DFT results

formula	system	method	remark	NQCC C_Q for Ga-71 [MHz]
a-InGaZnO4 (low density, 5.24 g/cc)	Ga atom (bonded to 4 O; 3.40 Å from the defect) at an O vacancy holding one H (charge -1; as H on metal; the missing O was bonded to 2 In and 2 Zn; nearest metals In at 1.7 Å, Zn at 1.8 Å, In at 2.1 Å, Zn at 2.3 Å and Ga at 3.4 Å)	LAK on r2SCAN geometries	such values missed their lab check; a learned potential made the glass; it may ionize in a larger cell; metals trap two of the electrons, and in HSE06 such forms are almost never as stable as charge +1	24.2